First-principles data

Na6CdSn2 (C2/m) by r2SCAN => volume 28.9 Å³ per atom
Al3Ir2RuSc3 (P-62m), -2.4% uniaxial strain along [0001] by r2SCAN => mean transverse strain 0.734 %
Rh2Cu3 (R-3m) by PET-OMat-S (machine-learned potential) (remark: without LO-TO splitting) => highest zone-center phonon frequency 242 cm⁻¹
Al2In2BP5 (Cm) by PBEsol => computed smallest direct gap 0.648 eV
Pd2Fe7 (P-3m1) by LDA => formation energy 0.14 eV per atom
Ni2MnNb (I4/mmm), on the lattice of MoMnNi2 by PBEsol => bulk modulus 260 GPa
Sc6AsN5 (P31m), +0.5% biaxial strain in the (0001) plane by LDA (remark: doubtful: it relaxed to a cell whose proportions differ from the given one's by over 8%) => energy relative to the unstrained cell 0.099 meV/atom, mean in-plane stress, positive in tension 0.242 GPa
Ti2ZrBa3O9 (Amm2), at 3 GPa by evGW0@r2SCAN => computed smallest direct gap 4.069 eV
Pt3Fe4 (I4/mmm) by r2SCAN (remark: doubtful: it includes the strain energy of another functional's geometry) => formation energy -0.26 eV per atom
Sn2TiO4 (P42/mbc), -1.5% uniaxial strain along [110] by r2SCAN => volume 15.3 Å³ per atom
Zr2PdCu (P4/mmm) by TPSS => computed band gap 0.00 eV
Au6InO8 (Fm-3m) by r2SCAN (remark: doubtful: two programs disagree under PBEsol) => formation energy -0.32 eV per atom
Tl3Ga3Se4Te2, sheet by r2SCAN => formation energy -0.37 eV per atom
Ti4C2TeSe (P-6m2) by N12 => formation energy -0.94 eV per atom
V3C (Pnma) by mBEEF => computed band gap 0.00 eV
SnTiCa2PN3 (Pm), +2.4% biaxial strain in the (001) plane by r2SCAN => volume 15.4 Å³ per atom
Zr2MnPt9 (P4/mmm) by HISS => volume 15.7 Å³ per atom
Rh3Ag2Co2 (Cm) by PBEsol => density of states within about 0.2 eV of the Fermi level 1.173 states/eV per atom, spin polarisation near the Fermi level -22.54 %, largest spin moment on one atom 1.840 μB
GaNiPd2 (P4/mmm) by r2SCAN => elastic constant C12 141.2 GPa, elastic constant C13 161.3 GPa, elastic constant C33 215.7 GPa, elastic constant C44 91.12 GPa, largest spin moment on one atom 0.631 μB, Poisson's ratio (Hill average) 0.343
ordered Ta0.5Nb0.5N (Imm2), -3% biaxial strain in the (001) plane, other dimensions held by WC (remark: doubtful: the gap is so narrow that the bands may be crossed or inverted) => computed band gap 0.14 eV
Tl3TeO3F3 (R3) by mBJ => onset of strong absorption (10 per μm) 3.817 eV, reflectance at 589 nm 9.942 %, refractive index at 589 nm 1.921, extinction coefficient at 589 nm 0.000, refractive index at 193 nm 2.061, extinction coefficient at 193 nm 0.749
Ga2In2PSb3 (P3m1), at 2 GPa by r2SCAN0 (remark: doubtful) => computed smallest direct gap 0.542 eV
Hf3SnS5Se3 (P3m1) by r2SCAN+D3(BJ) => density 6.169 g/cm³, mean distance to the nearest neighbour 2.587 Å, lattice constant a 3.685 Å, lattice constant c 24.07 Å, mean distance from the Sn site to its 6 nearest neighbours 2.673 Å
InYS2 (Cmme) by HSE06 => computed band gap 0.00 eV
VHfS4 (P-3m1) by rVV10 => volume 20.4 Å³ per atom
Pb2FeMoO6 (Fm-3m), on the lattice of Ba2FeMoO6 by mBEEF => net magnetic moment 0.40 μB per atom
CoCu8 (I4/mmm) by EAM (force field) => volume 11.8 Å³ per atom
C10H8N2 (P21/c), at 4.5 GPa by rVV10 => hole mass (harmonic mean over directions) 2.172 m_e
ZnNi2Y (Pmma), +2.4% shear strain between [100] and [001] by r2SCAN => density of states within about 0.2 eV of the Fermi level 0.672 states/eV per atom, energy relative to the unstrained cell 0.463 meV/atom, shear stress 0.515 GPa
BaSb2Nb2O9 (I4/mmm) by HSE06+D3(BJ) => computed band gap 2.79 eV
Ta8Ni3Pt (I4122) by HSE06 => density of states within about 0.4 eV of the Fermi level 0.639 states/eV per atom
Rb2CaSe2O8 (R-3m) by r2SCAN => bulk modulus 46 GPa